First-principles data

* β-LiAlH<sub>4</sub>: r2SCAN+rVV10 shear elastic modulus 17.4 GPa, Young's modulus E 42.6 GPa, transverse contraction ratio 0.23, ρ<sub>calc</sub> 1.20 g/cm3, hydrostatic bulk modulus 25.7 GPa, A^U 0.54; vs expt.: LiAlH4 (phase not stated): density = 0.917 g/cm³ (298 K, monoclinic)
* monoclinic Cr1 Hf2 Li2 S6 [#12]: hybrid DFT (HSE06) computed direct gap E<sub>g</sub>^dir 1.20 eV, computed E<sub>g</sub>^SOC 1.20 eV
* monoclinic Ce1 In2 Pt2 [#11]: DFT (r2SCAN) density of states at the Fermi level 0.66 per eV per atom
* cubic Ir1 Ru1 Sc1 Ta1 [#216], Ru-99 Moessbauer spectrometry: DFT (r2SCAN) ruthenium isomer shift referenced to metallic ruthenium -0.15 mm/s, quadrupole coupling eQV_zz at the Ru site 0.00 mm/s
* rhombohedral Ge3 Pd1 Te4 Y8 [#166]: r2SCAN+rVV10 R at λ = 450 nm 35 %, R at λ = 550 nm 36 %, R at λ = 633 nm 39 %, R at λ = 650 nm 39 %
* tetragonal Au1 Cu2 Ga1 S4 [#121]: DFT (r2SCAN) shear elastic modulus 14.5 GPa, Young's modulus E 41.3 GPa, transverse contraction ratio 0.42, ρ<sub>calc</sub> 5.67 g/cm3, hydrostatic bulk modulus 85.0 GPa, A^U 7.6
* orthorhombic Hf2 Rh5 Sb1 [#55]: DFT (r2SCAN) Bader volume averaged over Hf sites 12.1 Å^3, Bader volume averaged over Rh sites 17.1 Å^3, Bader volume averaged over Sb sites 17.0 Å^3
* orthorhombic Na2 O3 Pt1 [#70]: DFT (r2SCAN) electron effective mass m<sub>e</sub>* along the c direction 1.7 m_0, b-axis electron effective mass 1.8 m_0, electron effective mass along a 3.0 m_0
* monoclinic Ag1 As2 Cs4 Cu1 [#12]: r2SCAN+rVV10 distance to the convex hull 2 meV atom⁻¹, cohesion energy 2.54 eV per atom, ρ<sub>calc</sub> 5.11 g/cm3
* monoclinic Ba1 Fe4 Mn2 O11 [#9]: r2SCAN+U elastic constant C<sub>44</sub> 73.8 GPa, elastic constant C<sub>55</sub> 76.7 GPa, elastic constant C<sub>66</sub> 105 GPa, elastic constant C<sub>15</sub> -6.0 GPa, elastic constant C<sub>25</sub> -2.0 GPa, elastic constant C<sub>35</sub> -11.3 GPa
* Y2Cu2Bi [P4/mbm]: DFT (r2SCAN) bulk resistivity times mean free path along the axis where the product is largest 41.9 ×10⁻¹⁶ Ω m²
* monoclinic C<sub>9</sub>H<sub>4</sub>FeN<sub>2</sub>O<sub>4</sub> [#14]: r2SCAN+rVV10 elastic constant C<sub>44</sub> 14.3 GPa, elastic constant C<sub>55</sub> 30.4 GPa, elastic constant C<sub>66</sub> 30.1 GPa, elastic constant C<sub>15</sub> 24.4 GPa, elastic constant C<sub>25</sub> 7.0 GPa, elastic constant C<sub>35</sub> 32.0 GPa
* monoclinic Pb5 Se6 Sn1 [#12]: r2SCAN+rVV10 main component V<sub>zz</sub> of the EFG tensor at Sn 0.163 ×10²¹ V/m², tin electric field gradient (EFG) asymmetry parameter 0.11
* rhombohedral K3 Np1 Pm3 S8 [#166]: r2SCAN+rVV10 electron effective mass in the ab plane 2.8 m_0
* Cu [Fm-3m]: DFT (r2SCAN) density of states at the Fermi level 0.28 per eV per atom
* triclinic C<sub>20</sub>H<sub>16</sub>N<sub>6</sub>O<sub>8</sub>S<sub>2</sub> [#2]: r2SCAN with spin–orbit coupling valence-band spin splitting 0.00 meV, spin-splitting parameter α of the valence band 0.00 eV Å, SOC-induced conduction-band spin splitting 0.00 meV, conduction band spin splitting parameter α<sub>c</sub> 0.00 eV Å
* SbNSe [P21/c]: r2SCAN+rVV10 CB effective mass m<sub>n</sub>* within the layers 0.54 m_0, density of states effective mass for electrons 1.8 m_0, electron effective density of states (Nc) at 300 K 5.9e+19 cm^-3, energy separation to the next conduction band 0.16 eV, effective mass (holes) 0.53 m_0, intralayer hole effective mass 0.35 m_0
* monoclinic C<sub>11</sub>H<sub>13</sub>NO<sub>2</sub> [#5]: r2SCAN+rVV10 enthalpy of formation -0.18 eV per atom
* cubic Hf1 Mn1 Rh1 Zr1 [#216]: DFT (r2SCAN) 5d orbital population per Hf atom (occupied states) 3.0, normalized first moment of the occupied Hf 5d projected density of states about E<sub>F</sub> -2.65 eV, 4d orbital population per Zr atom (occupied states) 3.0, normalized first moment of the occupied Zr 4d projected density of states about E<sub>F</sub> -2.66 eV, 3d orbital population per Mn atom (occupied states) 6.0, normalized first moment of the occupied Mn 3d projected density of states about E<sub>F</sub> -1.33 eV
* cubic As3 Ge1 Sc4 [#221]: DFT (r2SCAN) shear elastic modulus 48.5 GPa, Young's modulus E 123 GPa, transverse contraction ratio 0.27, ρ<sub>calc</sub> 4.80 g/cm3, hydrostatic bulk modulus 88.9 GPa, A^U 0.91
* orthorhombic Al3 Sn1 Y2 [#25]: DFT (r2SCAN) 5p orbital population per Sn atom (occupied states) 3.0, normalized first moment of the occupied Sn 5p projected density of states about E<sub>F</sub> -3.19 eV
* monoclinic Cr2 Ir1 Rh6 [#12]: DFT (r2SCAN) density of states at the Fermi level 0.92 per eV per atom
* Na5YbNbP4 [Cc]: DFT (r2SCAN) nearest-neighbour bond length d(Nb–P) 2.38 angstrom, nearest-neighbour bond length d(Na–P) 2.81 angstrom, nearest-neighbour bond length d(Yb–P) 2.83 angstrom
* monoclinic Cr1 Si4 Ta1 [#12]: DFT (r2SCAN) compression modulus 197 GPa